DFT results

YAgPd6O8 (space group Pm-3) was studied in r2SCAN meta-GGA, where its minimum Pd–O interatomic distance equals 2.05 Å, its minimum Y–O interatomic distance equals 2.39 Å and its minimum Ag–O interatomic distance equals 2.62 Å.
Within r2SCAN+rVV10, K3LaCe2Se6 (space group C2/m) is found to have a maximum spin moment within an atomic sphere of 1.01 μ_B.
AgBiSnTe3 (space group P21/m) was studied in r2SCAN+rVV10, where its electron band mass equals 0.28 m0.
CsKZn2Cl6 (space group C2/c) was studied in r2SCAN+rVV10, where its effective mass m_n* for electrons 7° away from the c axis equals 0.41 m0, its effective electron mass at 7° to the a* axis equals 0.53 m0 and its electron effective mass along the b axis equals 0.60 m0.
Within r2SCAN meta-GGA, Fe7Co (space group Pmmm) is found to have a resistivity–mean free path product along the worst axis of 10.9 ×10⁻¹⁶ Ω m² and a spin polarization of the current of 55 %.
Within r2SCAN+U, V3O2F6 (space group P-1) is found to have a VB1–VB2 splitting in the spin channel of the VBM of 0.01 eV.
Within r2SCAN+rVV10, Pt3SnBi5 (space group P2/m) is found to have a minimum Pt–Sn interatomic distance of 2.66 Å and a minimum Pt–Bi interatomic distance of 2.73 Å.
Within r2SCAN meta-GGA, BaSn5 (space group P6/mmm) is found to have an electron occupation of the 5p subshell per barium atom of 6.0, a DOS-weighted average of E − E_F over occupied Ba 5p states of -14.15 eV, an electron occupation of the 5s subshell per tin atom of 1.6, a DOS-weighted average of E − E_F over occupied Sn 5s states of -6.84 eV, an electron occupation of the 5p subshell per tin atom of 2.6 and a DOS-weighted average of E − E_F over occupied Sn 5p states of -2.92 eV.